Simulation summary

| Crystal | Case | Method | Remark | Shortest nonbonded H···In distance between adsorbate H and surface In [Å] | Largest Δr(H–H) upon adsorption [Å] |
|---|---|---|---|---|---|
| H2 on fluorinated bixbyite In2O3(111) (10.1 F/nm²) | non-dissociative adsorption, θ = 0.56 nm⁻² | r2SCAN+rVV10 | one of several forms of this termination | 2.53 | 0.010 |